DFT results

- reaction step from Zn(C2H5)* and RhCl3* to Zn(C2H5)Cl* and RhCl2* on the Rh(111) facet: harmonic transition-state theory on rev-vdW-DF2 (remark: this method missed its lab check on barriers; only an estimate, as no saddle converged; a reactant or product has no intact minimum) log10 of the site-normalized forward rate constant in s⁻¹ at unit coverages, 200 °C 12.0, log10 of the site-normalized forward rate constant in s⁻¹ at unit coverages, 300 °C 12.0, log10 of the site-normalized forward rate constant in s⁻¹ at unit coverages, 400 °C 12.1
- the reaction IrF* → Ir* + F* on Ir(211) precovered with 5.5 F per nm², 1.09 nm² cell: harmonic transition-state theory on optB88-vdW//rev-vdW-DF2 (remark: the same calculation in rev-vdW-DF2 missed its lab check on clean surfaces' barriers; the barrier may be too high, as the path starts above the reactants' lowest state; may be too fast, as any rise to the separated fragments isn't counted) log10 of the forward rate constant in s⁻¹ at 200 °C -4.3, log10 of the forward rate constant in s⁻¹ at 300 °C -1.4, log10 of the forward rate constant in s⁻¹ at 400 °C 0.6
- bond scission of adsorbed NH2 that gives NH* and H* on ruthenium (0001): harmonic transition-state theory on RPBE//rev-vdW-DF2 log10 of the forward rate constant in s⁻¹ at 200 °C 6.1, log10 of the forward rate constant in s⁻¹ at 300 °C 7.3, log10 of the forward rate constant in s⁻¹ at 400 °C 8.2, log10 of the site-normalized backward rate constant in s⁻¹ at unit coverages, 300 °C 1.6
- reaction Ti(N(CH3)2)2* → Ti(CH3NCH2)(N(CH3)2)* + H* on Si-terminated C49-TiSi2(021) (axes a < c < b): harmonic transition-state theory on optB88-vdW//rev-vdW-DF2 (remark: the same calculation in rev-vdW-DF2 missed its lab check on barriers; the barrier may be too low, as DFT didn't follow the whole path) log10 of the forward rate constant in s⁻¹ at 200 °C 3.1, log10 of the forward rate constant in s⁻¹ at 300 °C 4.6, log10 of the forward rate constant in s⁻¹ at 400 °C 5.7, log10 of the site-normalized backward rate constant in s⁻¹ at unit coverages, 300 °C 4.4
- dissociation of adsorbed MoO2Br2 into adsorbed MoO2Br and Br on Si-precovered Mo(110) (10.7 Si atoms per nm²), 1.12 nm² surface supercell: harmonic transition-state theory on RPBE//rev-vdW-DF2 (remark: an adsorbed state may be short-lived; no saddle, as the path falls straight to the products; may be too fast, as any rise to the separated fragments isn't counted) log10 of the forward rate constant in s⁻¹ at 200 °C 13.0, log10 of the forward rate constant in s⁻¹ at 300 °C 13.1, log10 of the forward rate constant in s⁻¹ at 400 °C 13.1
- CH2NC(a) → CH2(a) + CN(a) at the Si-terminated CoSi2(111) surface: harmonic transition-state theory on RPBE//rev-vdW-DF2 log10 of the forward rate constant in s⁻¹ at 200 °C 3.0, log10 of the forward rate constant in s⁻¹ at 300 °C 4.9, log10 of the forward rate constant in s⁻¹ at 400 °C 6.2, log10 of the site-normalized backward rate constant in s⁻¹ at unit coverages, 300 °C 3.0
- the reaction AlHI* → AlH* + I* on Al-terminated γ-TiAl(110): harmonic transition-state theory on rev-vdW-DF2 (remark: this method missed its lab check on barriers) log10 of the forward rate constant in s⁻¹ at 200 °C 11.5, log10 of the forward rate constant in s⁻¹ at 300 °C 11.7, log10 of the forward rate constant in s⁻¹ at 400 °C 11.9, log10 of the site-normalized backward rate constant in s⁻¹ at unit coverages, 300 °C 11.6
- *MoOCl3 → *MoOCl2 + *Cl on t-MoSi2(112) (tetragonal phase, Si-terminated): harmonic transition-state theory on RPBE//rev-vdW-DF2 (remark: it probably has a faster way to split) log10 of the forward rate constant in s⁻¹ at 200 °C 12.7, log10 of the forward rate constant in s⁻¹ at 300 °C 12.7, log10 of the forward rate constant in s⁻¹ at 400 °C 12.6, log10 of the site-normalized backward rate constant in s⁻¹ at unit coverages, 300 °C 1.9, log10 of the reactive uptake coefficient per gas-surface collision at T = 300 °C 0.0
- the reaction IrH* + H* → Ir* + H2* on Si-terminated IrSi(011) (axes b < a < c): harmonic transition-state theory on optB88-vdW//rev-vdW-DF2 (remark: the same calculation in rev-vdW-DF2 missed its lab check on barriers; a stray imaginary mode, so a lower structure may lie near; a lower minimum lies just before the saddle; no saddle was found on the path) log10 of the site-normalized forward rate constant in s⁻¹ at unit coverages, 200 °C 8.1, log10 of the site-normalized forward rate constant in s⁻¹ at unit coverages, 300 °C 9.6, log10 of the site-normalized forward rate constant in s⁻¹ at unit coverages, 400 °C 10.6
- reaction Al(Me-amd)* → Al* + Me-amd* on Al-terminated θ-CuAl2(001) precovered with 10.9 Al per nm², 1.46 nm² cell, Me-amd: N,N'-dimethylacetamidinate: harmonic transition-state theory on r2SCAN+rVV10//rev-vdW-DF2 (remark: the same calculation in rev-vdW-DF2 missed its lab check on clean surfaces' barriers; the surface itself rearranges; the saddle has no imaginary mode on a rigid slab) log10 of the forward rate constant in s⁻¹ at 200 °C 6.7, log10 of the forward rate constant in s⁻¹ at 300 °C 7.8, log10 of the forward rate constant in s⁻¹ at 400 °C 8.6